Calculated properties

At the r2SCAN+rVV10 level, interstitial Ag in Ge4Se3S (P-1) (an ordered alloy) shows a net atomic charge of Ag from Bader analysis, defect charge state +1 of 0.20 e and a net atomic charge of Ag from Bader analysis, defect charge state -1 of 0.16 e. According to HSE06 ΔSCF on r2SCAN geometries, an O atom (neighbours Ga at 1.88 Å (which has 5 O), Zn at 1.99 Å (4 O), Ga at 2.09 Å (4 O), In at 2.24 Å (6 O); 3.84 Å from the defect) at interstitial H (charge -1; as H on metal; nearest metals Ga at 1.8 Å, In at 1.9 Å, Ga at 3.1 Å, Ga at 3.3 Å and Ga at 3.3 Å) in amorphous InGaZnO_x (In/Ga/Zn molar ratio 1/3/2) (remark: not checked against measurements; a learned potential made the glass; usually not the lowest form at this charge; includes a lasting rearrangement of the glass; without the cell's charged background, about 0.2 eV higher per unit of positive charge) has an O 1s binding energy relative to the average for oxygen in the defect-free film of 0.01 eV. According to LAK on r2SCAN geometries, a Zn atom (bonded to 4 O and 1 H; to 5 O without the defect; 1.94 Å from the defect) at an O vacancy holding one H (charge -1; as H on metal; the missing O was bonded to 2 In and 2 Zn; nearest metals In at 1.9 Å, Zn at 2.1 Å, Zn at 2.1 Å, In at 2.2 Å and Zn at 3.5 Å) in amorphous InZnO_x (In/Zn = 1/2) (remark: such values missed their lab check; a learned potential made the glass; it may ionize in a larger cell; metals trap two of the electrons, and in HSE06 such forms are almost never as stable as charge +1) has a ⁶⁷Zn quadrupole coupling C_Q (eQV_zz/h) of 21.5 MHz. At the transition-state theory on HSE06-D3(BJ)//r2SCAN+rVV10 level, the reaction O-H* + InMe3 → O-InMe2* + CH4 (first ligand exchange) on α-quartz SiO2(10-10) with 7.6 vicinal silanols per nm² (1.31 nm² simulation cell) (remark: r2SCAN+rVV10 missed its lab check on barriers) shows a log10 of the rate constant in s⁻¹ from the adsorbed state at 300 °C of 8.9 and a log10 of the rate constant in s⁻¹ from the adsorbed state at 400 °C of 9.4. According to r2SCAN molecular dynamics, the recoil ejection of O from the surface of rearranged form of bare monoclinic HfO2(001) (kick along the outward normal to the O atom, which has 4 O-Hf bonds to the surface and lies 2.13 Å below the highest atom, 1.06 nm² cell at 0 K, one trajectory after a recoil of 13.89 eV) has an E_kin,⊥ of the O atom at 4.23 fs of 12.60 eV, an E_kin,⊥ of the O atom at 8.79 fs of 10.25 eV, an E_kin,⊥ of the O atom at 12.97 fs of 8.54 eV, an E_kin,⊥ of the O atom at 18.6 fs of 6.20 eV, an E_kin,⊥ of the O atom at 25.14 fs of 4.82 eV and an E_kin,⊥ of the O atom at 31.26 fs of 3.63 eV. According to BEEF-vdW on rev-vdW-DF2 geometries, an ordered monolayer of the thiol C11H24OS (R-SH → RS* + H*, R = 11-hydroxyundecyl, H* on a surface anion) on bare rutile SnO2(110) (4.66 molecules per nm², 2 per cell) (remark: not checked against measurements; sensitive to the slab's thickness) has a grafting energy per molecule from the vapour onto the ungrafted surface (favourable when negative) of -1.59 eV. At the r2SCAN meta-GGA level, a free-standing 2.94 nm thick (11-20) film of tantalum nitride (TaN) (P-6m2, no. 187) (20 atomic layers thick, [0001] transport at 300 K, states projected onto atom-centered spheres) (remark: magnetic here, unlike the bulk, perhaps spuriously) shows a relative surface-state contribution to the ballistic conductance (states with over 75% weight within 5 Å of the surface) of 84 %. At the RPBE//rev-vdW-DF2 level, Si2Cl6 adsorbed on the Si-precovered (13.7 nm⁻²), Co/Si-terminated (100) surface of CoSi (periodic surface cell of 1.17 square nanometres) (remark: the same calculation in rev-vdW-DF2 missed its lab check on clean surfaces; an adsorbed state may be short-lived; it binds differently on the clean surface) shows an adsorption energy relative to that on the clean surface (positive = destabilized) of 0.28 eV. According to harmonic transition-state theory on rev-vdW-DF2, the dissociation of adsorbed SiCl4 into adsorbed SiCl3 and Cl on Ni/Si-terminated NiSi(111) with 7.8 preadsorbed Ni atoms per nm² (periodic surface cell of 1.16 square nanometres) (remark: this method missed its lab check on clean surfaces' barriers; DFT didn't follow the whole path; may be too fast, as any rise to the separated fragments isn't counted) has a log10 k_f(200 °C) in s⁻¹ of 11.3, a log10 k_f(300 °C) in s⁻¹ of 11.5, a log10 k_f(400 °C) in s⁻¹ of 11.6 and a log10 of the reactive sticking coefficient at 300 °C of 0.0. At the LC-ωPBE-D3(BJ)/SMD//B3LYP-D4 level, H3PO4-aided aqueous hydrolysis of Si-O in Si(CH2OH)(OH)2-OSiH3, a cluster model of a low-κ film or a silane monolayer (3 additional explicit waters, etchant concentration 1 mol/L, associative mechanism, alternative to the lowest-energy path located) (remark: this method missed its lab check; a structure keeps a stray imaginary mode) shows an overall free-energy barrier ΔG‡ (25 °C, largest climb from the reactants or any earlier minimum) of 77.3 kJ mol⁻¹. At the HSE06 on r2SCAN geometries level, cubic ZnS (F-43m) with Al on 3.12% of the Zn sites (8.0×10²⁰ cm⁻³) (periodic array of neutral dopants, at the undoped r2SCAN lattice, no spin-orbit coupling) (remark: not checked against measurements) shows a M_rms·V_cell for dopant scattering of electrons (q = 0.58 Å⁻¹, states 1.17 eV from E_c) of 21 eV Å³. According to HSE06 hybrid DFT, the complex formed by a silicon substitutional on aluminum and a zirconium substitutional on aluminum in α-alumina (R-3c, no. 167) (lowest formation energy configuration for each q) (remark: not checked against measurements) has a relaxation volume in charge state -2 with the Fermi level at the valence band maximum of 26.6 Å^3, an Ω_rel for q = -2 with E_F at the conduction-band minimum of 10.2 Å^3, a linear strain dependence of the formation energy under in-plane biaxial tension on (001), defect charge -2, Fermi level pinned at the valence band edge of -1074 meV/% and a dE_f/dε (uniaxial stress ∥ [100], tensile ε > 0, q = -2, E_F = E_VBM) of -377 meV/%.